ZrPdSi [Pnma, orthorhombic], Y_Zr, substitution level 1/8 | DFT (PBEsol) | substitution energy E_sub: 0.38 eV
PdSnSe4, sheet | HSEsol | CBM depth below vacuum: 5.07 eV
Hf2Nb2S7Te [Cm], As substituting for S (site 2 of 7), 1 in 14 | r2SCAN+D3(BJ) | cell length a: 25.07 Å | cell parameter along the b axis: 3.527 Å | unit cell dimension c: 6.147 Å | ⟨d⟩ from the doped site to its 3 NNs: 2.594 Å | ΔV/V (per-atom volumes): 0.708 %
ordered Ta1.5Nb1.5Pt [R32, rhombohedral] | MACE-MPA-0 (machine-learned potential) | formation energy per atom: -0.42 eV/atom
LaPt2Ga [P63/mmc], (11-20) surface, 10.9 Å film | PET-OMAD-S (machine-learned potential) | surface energy per unit area: 1.02 J m⁻²
ZrV3Mo2N6 [P3m1, trigonal], neutral Va_V (site 2 of 3), calculated in a cell of 48 atoms | HSE06 hybrid DFT | near-Fermi-level density of states (DOS, window half-width ≈ 0.4 eV): 0.369 states/eV per atom
cubic Laves phase UIr2, Zr_U, substitution level 1/8 | DFT (PBEsol) | cell length a: 7.422 Å | ⟨d⟩ from the doped site to its 16 NNs: 3.106 Å | ΔV/V (per-atom volumes): -0.335 %
Ta2Nb4CN5 [C2/m, monoclinic] | PET-OMAD-S (machine-learned potential) | bulk elastic modulus: 303 GPa